Computed values

r²SCAN+rVV10 run on Pca2₁ Hf0.5Zr0.5O2 with 18.8% Ho on cation sites, compensated by vacancies on 4.69% of O sites, no applied stress, one SQS realization with cell contents Hf13Zr13Ho6O61 (remark: the polar phase is strongly distorted; a more distorted form of the stress-free polar phase is lower) finished: effective CN of Ho = 6.7, average bond length of Ho = 2.283 Å, effective CN of Hf = 6.5, average bond length of Hf = 2.124 Å, effective CN of Zr = 6.4, average bond length of Zr = 2.137 Å